First-principles data

- a-Al2O3 with OH (reconstructed), recoil ejection of H2O from the surface, center-of-mass impulse on H2O along the outward normal, with its O atom 1.98 Å below the highest atom and 1 O-Al bond to the substrate, cell area 1.11 nm², T = 0 K: r2SCAN molecular dynamics (remark: not checked against measurements; may be off, as the trajectory didn't conserve energy well; a learned potential made the glass) estimated asymptotic outward kinetic energy of H2O for an initial recoil energy of 1.923 eV 0.01 eV